Q: What does DFT (r2SCAN) give for an O atom (bonded to 2 In and 2 Zn; 3.44 Å from the defect) at interstitial H (charge -1; as a hydroxyl; nearest metals Zn at 2.4 Å, Zn at 2.4 Å, Zn at 2.5 Å, In at 2.7 Å and Ga at 2.8 Å) in amorphous InGaZnO4 (remark: such values missed their lab check; a learned potential made the glass; metals trap two of the electrons, and in HSE06 such forms are almost never as stable as charge +1; includes a lasting rearrangement of the glass)?
A: The quadrupole coupling C_Q of ¹⁷O is 1.14 MHz and the field-gradient asymmetry η is 0.80.

Q: What does DFT (r2SCAN) give for an O atom (bonded to 3 In; 3.61 Å from the defect) at an O vacancy (charge +2; the missing O was bonded to 2 In and 1 Ga; nearest metals In at 2.1 Å, Ga at 2.4 Å, In at 2.8 Å, In at 3.1 Å and In at 3.5 Å) in amorphous In-Ga oxide (In:Ga = 3:1) (remark: such values missed their lab check; a learned potential made the glass; includes a lasting rearrangement of the glass)?
A: The quadrupole coupling C_Q of ¹⁷O is 5.96 MHz and the field-gradient asymmetry η is 0.22.

Q: What does r2SCAN with semicore states give for an O atom (bonded to 2 In and 2 Zn at 1.92 to 2.48 Å) in amorphous In-Ga-Zn oxide (In:Ga:Zn = 2:1:3) (defect-free, quenched sample 2) (remark: such values missed their lab check; a learned potential made the glass)?
A: The quadrupole coupling C_Q of ¹⁷O is 3.45 MHz.

Task: estimate the HSE06 on r2SCAN geometries result for an O atom (bonded to 2 In and 1 Ga at 1.84 to 2.23 Å) in amorphous ternary oxide containing indium and gallium in a mole ratio of 1 to 1 (pristine, quenched model 2) (remark: such values missed their lab check; a learned potential made the glass; the sign means little, as η is near 1).
Answer: quadrupole coupling C_Q of ¹⁷O 4.39 MHz

Q: What does DFT (r2SCAN) give for an O atom (bonded to 4 In; 3.24 Å from the defect) at an O vacancy holding one H (charge +1; as H on metal; the missing O was bonded to 3 In; nearest metals In at 2.1 Å, In at 2.3 Å, In at 2.5 Å, In at 3.1 Å and In at 3.2 Å) in amorphous In-Zn oxide (In:Zn = 5:1) (remark: such values missed their lab check; a learned potential made the glass)?
A: The quadrupole coupling C_Q of ¹⁷O is 2.22 MHz and the field-gradient asymmetry η is 0.43.

Task: estimate the r2SCAN with semicore states result for an O atom (bonded to 4 In at 2.11 to 2.36 Å) in amorphous In2O3 (pristine, quenched model 2) (remark: such values missed their lab check; a learned potential made the glass).
Answer: quadrupole coupling C_Q of ¹⁷O 3.90 MHz

Task: estimate the r2SCAN with semicore states result for an O atom (bonded to 3 Ga at 1.90 to 1.95 Å) in amorphous Ga2O3 (defect-free, quenched sample 3) (remark: such values missed their lab check; a learned potential made the glass).
Answer: quadrupole coupling C_Q of ¹⁷O 5.71 MHz

Task: estimate the LAK on r2SCAN geometries result for an O atom (bonded to 2 Ga and 1 Zn; 2.25 Å from the defect) at an O vacancy (charge +2; the missing O was bonded to 2 Ga and 2 Zn; nearest metals Ga at 1.8 Å, Ga at 2.4 Å, Zn at 2.5 Å, Zn at 2.8 Å and Zn at 2.8 Å) in amorphous ternary oxide containing gallium and zinc in a mole ratio of 1 to 1 (remark: such values missed their lab check; a learned potential made the glass; includes a lasting rearrangement of the glass).
Answer: quadrupole coupling C_Q of ¹⁷O 6.21 MHz

Q: What does DFT (r2SCAN) give for an O atom (neighbours Zn at 1.92 Å (which has 3 O), Zn at 2.05 Å (4 O), Zn at 2.06 Å (4 O), In at 2.18 Å (5 O); 2.78 Å from the defect) at an O vacancy (charge +2; the missing O was bonded to 4 Zn; nearest metals Zn at 2.4 Å, Zn at 2.5 Å, Zn at 2.5 Å, Zn at 2.6 Å and Zn at 2.8 Å) in amorphous ternary oxide containing indium and zinc in a mole ratio of 1 to 3 (remark: such values missed their lab check; a learned potential made the glass)?
A: The quadrupole coupling C_Q of ¹⁷O is -2.20 MHz and the field-gradient asymmetry η is 0.34.

Q: What does LAK on r2SCAN geometries give for an O atom (bonded to 4 Zn; 3.90 Å from the defect) at an O vacancy holding two H (charge +2; as one H on metal and a hydroxyl; the missing O was bonded to 3 In; nearest metals In at 2.1 Å, In at 2.2 Å, In at 2.9 Å, Zn at 3.5 Å and In at 3.6 Å) in amorphous ternary oxide containing indium and zinc in a mole ratio of 1 to 5 (remark: such values missed their lab check; a learned potential made the glass)?
A: The quadrupole coupling C_Q of ¹⁷O is 1.93 MHz.

Task: estimate the DFT (r2SCAN) result for an O atom (bonded to 2 In and 1 Ga; 3.83 Å from the defect) at interstitial H (charge -1; as H on metal; nearest metals In at 1.9 Å, In at 2.0 Å, Ga at 2.8 Å, In at 3.0 Å and In at 3.1 Å) in amorphous In-Ga-Zn oxide (In:Ga:Zn = 4:1:1) (remark: such values missed their lab check; a learned potential made the glass; usually not the lowest form at this charge).
Answer: quadrupole coupling C_Q of ¹⁷O 5.35 MHz and field-gradient asymmetry η 0.34

Task: estimate the HSE06 on r2SCAN geometries result for an O atom (bonded to 3 In and 1 Ga at 1.85 to 2.53 Å) in amorphous InGaZnO_x (In/Ga/Zn molar ratio 1/2/1) (pristine, quenched model 2) (remark: such values missed their lab check; a learned potential made the glass; the sign means little, as η is near 1).
Answer: quadrupole coupling C_Q of ¹⁷O 4.01 MHz

Task: estimate the HSE06 on r2SCAN geometries result for an O atom (bonded to 2 In, 1 Ga and 1 Zn; 3.09 Å from the defect) at an O vacancy (charge 0; the missing O was bonded to 1 In and 2 Ga; nearest metals Ga at 1.5 Å, In at 1.7 Å, Ga at 2.9 Å, In at 3.0 Å and Zn at 3.2 Å) in amorphous In-Ga-Zn oxide (In:Ga:Zn = 4:2:3) (remark: such values missed their lab check; a learned potential made the glass; the sign means little, as η is near 1).
Answer: quadrupole coupling C_Q of ¹⁷O 3.18 MHz

Task: estimate the DFT (r2SCAN) result for an O atom (bonded to 1 In and 2 Ga; 3.76 Å from the defect) at interstitial H (charge -1; as a hydroxyl; nearest metals Zn at 2.5 Å, In at 2.7 Å, Zn at 2.7 Å, In at 3.0 Å and Ga at 3.1 Å) in amorphous InGaZnO_x (In/Ga/Zn molar ratio 2/2/1) (remark: such values missed their lab check; a learned potential made the glass; metals trap two of the electrons, and in HSE06 such forms are almost never as stable as charge +1).
Answer: quadrupole coupling C_Q of ¹⁷O 5.05 MHz and field-gradient asymmetry η 0.30

Task: estimate the DFT (r2SCAN) result for an O atom (bonded to 4 In; 3.40 Å from the defect) at an O vacancy holding one H (charge -1; as H on metal; the missing O was bonded to 4 In; nearest metals In at 1.7 Å, In at 2.2 Å, In at 2.3 Å, In at 2.6 Å and In at 3.7 Å) in amorphous InGaZnO_x (In/Ga/Zn molar ratio 5/1/6) (remark: such values missed their lab check; a learned potential made the glass; it may ionize in a larger cell; metals trap two of the electrons, and in HSE06 such forms are almost never as stable as charge +1).
Answer: quadrupole coupling C_Q of ¹⁷O -1.38 MHz and field-gradient asymmetry η 0.74

Task: estimate the LAK on r2SCAN geometries result for an O atom (bonded to 2 In and 2 Zn; 2.91 Å from the defect) at interstitial H (charge -1; as a hydroxyl; nearest metals Zn at 2.3 Å, Zn at 2.3 Å, Ga at 2.5 Å, Ga at 2.8 Å and In at 3.0 Å) in amorphous InGaZnO_x (In/Ga/Zn molar ratio 1/1/2) (remark: such values missed their lab check; a learned potential made the glass; metals trap two of the electrons, and in HSE06 such forms are almost never as stable as charge +1).
Answer: quadrupole coupling C_Q of ¹⁷O -0.94 MHz